Computed values

Q: What does HISS give for an O vacancy near the interface of HfO2/SiO2 on Si(001) (model 2) (1.6 Å into amorphous SiO2 from interface 3 (second SiO2/HfO2 interface), site bonded to 1 Hf and 2 Si) (remark: one site in one model; shallow levels aren't counted)?
A: The q for all EF within the Si band gap is 0.00 e.